Calculated properties

Compound & Case & Theory & Remark & Transition-state energy (relative to the separated reactants) [eV] & Activation barrier (from the adsorbed state) [eV] & Reaction energy (from the separated reactants to the adsorbed products) [eV] & Reaction energy (from the separated reactants to the separated products) [eV] \\
\hline
amorphous SiO2 with 4.1 OH per nm² & reaction O-[C4H12NSi]* + HfI4 → O-HfI3* + [C4H12NSi]I at a full inhibitor layer of bis(dimethylamino)dimethylsilane (bound by SiMe2(NMe2)2 + H* → SiC4H12N* + C2H7N; 2.1 per nm²), 1.45 nm² cell & ωB97M-V//r2SCAN+rVV10 & not checked against measurements; one patch of a glass that a learned potential made; the slab has a lower form & 0.70 & 1.83 & 0.23 & 0.13 \\